First-principles data

MnFeCo2 (Imm2)
functional: r²SCAN
⟨V_Bader⟩(Mn): 11.1 Å3
⟨V_Bader⟩(Fe): 11.6 Å3
⟨V_Bader⟩(Co): 12.2 Å3

Fe5YB2 (Immm)
functional: r²SCAN
saturation magnetisation μ_0M_s: 1.31 T
spin polarisation P(E_F): -6 %

Ga7InBa2 (P-4m2)
functional: r²SCAN
ρλ figure of merit along the worst transport axis: 48.7 ×10⁻¹⁶ Ω m²

C19H12O2S2 (C2/c)
functional: r2SCAN+rVV10
valence-band separation E_v1 − E_v2: 0.00 eV

C11H14O4 (P2_1)
functional: r2SCAN+rVV10
single-crystal elastic constant C44: 11.2 GPa
single-crystal elastic constant C55: 8.6 GPa
single-crystal elastic constant C66: 10.2 GPa
single-crystal elastic constant C15: -3.2 GPa
single-crystal elastic constant C25: 2.9 GPa
single-crystal elastic constant C35: 1.2 GPa

YCu5Al (Pnma)
functional: r²SCAN
volume: 14.3 Å³/atom

Pt6ZrY5 (Immm)
functional: r²SCAN
ΔH_f: -1.23 eV per atom

ScK2HBr6 (P-1)
functional: r2SCAN+rVV10
[011]-direction electron mass: 2.4 m₀
m_e* at 3° from the (100) plane normal: 29 m₀

ZrIr2 (I41/amd), 193Ir Mössbauer spectrum
functional: r²SCAN
average isomer shift relative to Ir metal: 0.66 mm/s

HfInAgTe3 (P2_1/m)
functional: r2SCAN+rVV10
silver 4d occupation number per atom: 9.8
occupied Ag 4d band centre relative to the VBM: -5.14 eV
indium 5s occupation number per atom: 1.9
occupied In 5s band centre relative to the VBM: -3.94 eV
indium 5p occupation number per atom: 1.1
hafnium 5d occupation number per atom: 2.8

Au5Zr4Mg (P4/mmm)
functional: r²SCAN
shortest Mg–Au bond length: 2.84 Å
shortest Zr–Au bond length: 2.96 Å

CrPd8Pt2 (C2/m)
functional: r²SCAN
⟨V_Bader⟩(Cr): 10.5 Å3
⟨V_Bader⟩(Pd): 15.0 Å3
⟨V_Bader⟩(Pt): 16.6 Å3

La3Al (Pmmn)
functional: r²SCAN
lanthanum 5d occupation number per atom: 2.3
band center ε_5d − E_F of occupied La states: -1.18 eV
lanthanum 4f occupation number per atom: 0.1
band center ε_4f − E_F of occupied La states: -0.80 eV
aluminum 3p occupation number per atom: 2.0
band center ε_3p − E_F of occupied Al states: -1.39 eV

PtNi2 (Cmcm)
functional: r²SCAN
single-crystal elastic constant C44: 110 GPa
single-crystal elastic constant C55: 121 GPa
single-crystal elastic constant C66: 124 GPa

Cr2Tl3RbCl9 (P-3m1)
functional: HSE
maximum magnitude of the atomic-sphere moment μ(Cr): 3.09 μ_B

SrNi2Zn (R3m)
functional: r²SCAN
nickel 3d occupation number per atom: 9.0
band center ε_3d − E_F of occupied Ni states: -1.63 eV
zinc 3d occupation number per atom: 10
band center ε_3d − E_F of occupied Zn states: -7.42 eV